First-principles data

Formula, Space group, Case, Method, Remark, Result, expt.
VSe5, "Cmcm, #63", "freestanding sheet, 1 monolayer", r2SCAN+rVV10, "doubtful: the k-mesh, or the interpolation on it, may be too coarse", density of states within about 0.2 eV of the Fermi level 0.102 states/eV per atom, -
La2Pd2Pb, "P4/mbm, #127", "platinum at the palladium position (PtPd), substituted fraction x = 1/12", r²SCAN, -, substitution energy -0.68 eV, -
SrY4Rh5(110) surface, "P4/mmm, #123", 7.2 Å thick, r²SCAN, -, mean distance to the nearest neighbour 2.868 Å; distance between the film's outermost nuclei 5.765 Å; shortest distance between two atoms 2.706 Å, -
Zr3GaO, "Cmcm, #63", "neutral gallium vacancy defect (VGa), 30 atoms per supercell", HISS, -, density of states within about 0.4 eV of the Fermi level 0.436 states/eV per atom, -
WNi2, -, "(110)-cut slab, around 11 Å thick, {111} surface in the parent cubic setting", SOGGA, -, density of states within about 0.2 eV of the Fermi level 0.729 states/eV per atom, -
Na2BaSiSe4(100) surface, "I-42m, #121", 7.4 Å thick, HSE06, -, electron affinity 3.25 eV, -
Ti6Ni3AgAl2, "I4mm, #107", -, HSEsol, doubtful: it includes the strain energy of another functional's geometry, energy of mixing from Ti3Ni2Al and Ti3Ag2Al in the P4/mmm structure 62.57 meV/atom, -
rhombohedral LAO, "R-3c, #167", "europium at the lanthanum position (EuLa), substituted fraction x = 1/8", HLE17, -, theoretical widest gap near the Fermi level 2.508 eV; theoretical gap between filled and empty levels 0.000 eV, "undoped LaAlO3 (perovskite, R-3c): band gap = 5.6 eV"
LiCO2, "P2_1/c, #14", "nitrogen at the carbon position (NC), substituted fraction x = 1/8", DD-RSH-CAM, doubtful, theoretical widest gap near the Fermi level 6.087 eV, -
CrZrCN, "R3m, #160", "neutral hydrogen interstitial (H_i), pure-element reservoirs, 28-atom supercell", r2SCAN-L, not the ground state; doubtful: it includes the strain energy of another functional's geometry, defect formation energy 0.86 eV, -
BaIrIn4, "Pmma, #51", -, PBEsol, -, energy of formation -0.39 eV/atom, -
MnCo2Al, Fm-3m, -, vdW-DF-C09, -, density of states within about 0.4 eV of the Fermi level 0.719 states/eV per atom; spin polarisation near the Fermi level 70.33 %; largest spin moment on one atom 2.484 μB, -
Cs2AgPbCl6, "I4/mmm, #139", "neutral lead vacancy defect (VPb), 40 atoms per supercell", HSE06, -, density of states within about 0.4 eV of the Fermi level 0.116 states/eV per atom, -
Pd6CuAl2, Fmmm, "(001) surface, 12.1 Å film", r2SCAN+D3(BJ), -, density of states within about 0.2 eV of the Fermi level 0.280 states/eV per atom, -
Ag2Cu3, -, "(101)-cut slab, ~8 Å thick, outermost Ag replaced by Ir", HSE06, -, work function 4.79 eV, -
tungsten(VI) oxide, "Pbcm, #57", "vanadium at the tungsten position, substituted fraction x = 1/8", r²SCAN, "doubtful: the moment doesn't fit the electron count, so bands are partly filled on this k-mesh", theoretical widest gap near the Fermi level 1.429 eV; theoretical gap between filled and empty levels 0.000 eV, WO3 (P21/c): band gap = 2.7 eV (n-type)
Bi2SbTe(10-10) surface, "R-3m, #166", 4.0 Å thick, HSE06, -, theoretical band gap 0.00 eV, -
LuScS2Br2, -, "Se substituting for Br (next to 2 Lu) in a sheet, 1 in 12", r²SCAN, -, net spin moment of the cell 1 μB; largest spin moment on one atom 0.673 μB, -
Ti4C2AsP(11-20) surface, "P-6m2, #187", 4.7 Å thick, PBEsol, -, surface energy 2.48 J/m2, -
Be2HgZnTe4, P3m1, "As substituting for Te (next to 1 Be and 3 Zn), 1 in 16", r²SCAN, -, substitution energy 0.66 eV, -
Ti2Se3, "R-3, #148", "tin at the titanium position (SnTi) (site 3 of 3), doped with 25% tin", r²SCAN, "doubtful: the average over energy may be far from the value at the Fermi level itself, and can even change the other way", density of states within about 0.4 eV of the Fermi level 0.598 states/eV per atom, -
WMo2S3Te3, "Cm, #8", "freestanding sheet, 2-layer stack", rVV10, doubtful, work function 5.87 eV, -
Y5Zr3N8, "R-3m, #166", "bismuth at the zirconium position (BiZr), substituted fraction x = 1/6", HSE06, -, density of states within about 0.4 eV of the Fermi level 0.158 states/eV per atom, -
Ba2CdTe3, "Pnma, #62", "neutral cadmium vacancy defect (VCd), 48 atoms per supercell", r²SCAN, -, mean outward shift of the defect site's first shell of neighbours -0.227 Å; largest shift of a host atom 0.499 Å, -
Sr2CuNi3Sb4, "P-4m2, #115", "neutral carbon interstitial (C_i), pure-element reservoirs, 30-atom supercell", PET-OMat-S (machine-learned potential), -, defect formation energy 2.53 eV, -
ordered CdS0.75Te0.25, "Pm, #6", "thallium at the cadmium position (TlCd) (site 2 of 4), substituted fraction x = 1/16", PBEsol+D3(BJ), doubtful: it includes the strain energy of another functional's geometry, substitution energy 1.19 eV, -
FeCo3Pt(010) surface, "P2_1/m, #11", 7.2 Å thick, r²SCAN, -, net moment 1.84 μB/atom, -
TaCo2Al, "Fm-3m, #225", "niobium at the aluminum position (NbAl), substituted fraction x = 1/8", PBEsol, -, density of states within about 0.4 eV of the Fermi level 0.627 states/eV per atom; spin polarisation near the Fermi level 6.90 %; net spin moment of the cell 17.57 μB; largest spin moment on one atom 1.149 μB, -
Ca4SmB3O10, "Cm, #8", "strontium at the calcium position (SrCa) (site 1 of 2), substituted fraction x = 1/8", HSE06, doubtful, theoretical widest gap near the Fermi level 4.540 eV, -
CrNi3S4, "P-43m, #215", -, OFR2, -, density of states within about 0.4 eV of the Fermi level 0.740 states/eV per atom; spin polarisation near the Fermi level -17.21 %; largest spin moment on one atom 0.297 μB, -
Ca2AgIn5, "I4/mmm, #139", "neutral interstitial indium (In_i), pure-element reservoirs, 32-atom supercell", r²SCAN, doubtful: a reported test of magnetic order or of stability may not show what is said of it, defect formation energy -0.71 eV, -
Ir6Zn5Ge, Cmmm, -, PBEsol, -, elastic Debye temperature 348.3 K, -